crystal  space group  case  theory  remark  isotropic ¹¹⁹Sn hyperfine coupling a [MHz]  axial ¹¹⁹Sn hyperfine coupling b (A∥ = a + 2b) [MHz]
rutile SnO2  P42/mnm  Sc on Sn's site, charge +1, spin 1, about C2v symmetry, nucleus: Sn with 6 O at 2.04 to 2.09 Å, 4.81 Å from the atom with the most spin, mean of 4 alike  HSE  the isotropic part lacks core polarization  8.16  -0.40
beta-Ga2O3  C2/m  Li on Ga's site next to Sn on Ga's site, charge 0, spin 1/2, on the Ga site with 6 O at a mean 2.00 Å and the Ga site with 6 O at a mean 2.00 Å, about C1 symmetry, nucleus: Sn with 6 O at 1.96 to 2.14 Å, part of the defect, 4.79 Å from the atom with the most spin  DD-PBE0 on HSE06 geometries  the isotropic part lacks core polarization  1.77  -0.23